Calculations on Ag₂Au₆Sn [Imm2] with SCAN (remark: doubtful: it includes the strain energy of another functional's geometry) yield an energy of mixing ΔE_mix (reference states: Au₈Sn and Ag₈Sn, both in space group I4/mmm) of -47.06 meV/atom.

With r²SCAN, we obtain for SrCa3MgIn3 [R3m] a bulk modulus B of 33 GPa.

Calculations on Mg₆AgAl [I4/mmm] with EAM (force field) (remark: doubtful: it relaxed to a cell whose proportions differ from the given one's by over 8%) yield a frequency of the lowest Γ-point optical mode (negative values denote imaginary frequencies) of 89.75 cm-1.

With PBEsol, we obtain for Ta₄WCr [P4/mmm] (remark: without LO-TO splitting) a highest phonon wavenumber at q = 0 (without LO–TO splitting) of 239 cm-1.

With MACE-MPA-0 (machine-learned potential), we obtain for a (110)-oriented ZrV₄Ru₅ surface [P4/mmm] (film 4.2 angstroms in thickness) a surface energy per unit area of 2.08 J m-2.

Calculations on TiNb₂ [I4/mmm] with LDA yield an electronic density of states near the Fermi level (within about 0.2 eV) of 1.850 states/eV per atom and a mean Fermi velocity ⟨vF⟩ of 3.067 10⁵ m/s.

Calculations on a neutral C monovacancy (V_{C}) in Sn₂Ge₃C [Cm] (30 atoms per supercell) with AM05 yield an electronic density of states near the Fermi level (within about 0.4 eV) of 0.262 states/eV per atom.

With r²SCAN, we obtain for a 2D slab of silver tetrachloroaurate (AgAuCl₄) a VBM depth below vacuum of 7.00 eV.

Calculations on a (0001)-oriented Fe₃Ir surface [R-3m] (film 3.4 angstroms in thickness) with PBEsol yield a magnetic moment per atom of 2.18 Bohr magnetons per atom.

With PBEsol, we obtain for a neutral native Na interstitial (Naᵢ) in Na₂RhF₆ [P-31m] (27-atom simulation cell, with respect to the elemental phases) (remark: doubtful) a formation energy E_f of -3.71 eV.

With BEEF-vdW, we obtain for a neutral S monovacancy (V_{S}) (site 7 of 8) in Cd₄Hg₃ZnS₈ [Pm] (32 atoms per supercell) a computed largest energy gap near the Fermi level of 1.197 eV and a computed energy of the lowest unoccupied state relative to the highest occupied state of 1.197 eV.

Calculations on Sb₄S₂SeTe₃ [Cm] with r2SCAN+D3(BJ) yield an a of 19.86 Å, a lattice parameter b of 4.093 Å, a unit-cell parameter c of 7.194 Å, a density of 5.800 g/cm3, an average nearest-neighbor distance ⟨dNN⟩ of 2.800 Å and an angle β between the conventional lattice vectors a and c of 97.22 degrees.